We ran HSE06 on C$_{10}$H$_{11}$FeN$_4$O$_3$S (space group No. 2) and found that its computed minimum direct energy gap is 3.39 eV.
We ran r2SCAN+rVV10 on SrBa$_3$Sb$_3$ (space group No. 198) and found that its absolute value of the nuclear quadrupole coupling constant of antimony is 55.5 MHz and its highest nuclear quadrupole resonance frequency of antimony is 16.4 MHz.
We ran r²SCAN on RuTa$_5$ (space group No. 12) and found that its reflectivity for light of wavelength 450 nm is 59 %, its reflectivity for light of wavelength 550 nm is 59 %, its reflectivity for light of wavelength 633 nm is 60 % and its reflectivity for light of wavelength 650 nm is 60 %.
When AuCu$_5$BaP$_2$ (space group No. 123) is calculated with r²SCAN, the L* value is 74, the CIELAB a* is -3, the colour coordinate b* is 9 and the CIELAB chroma C* is 9.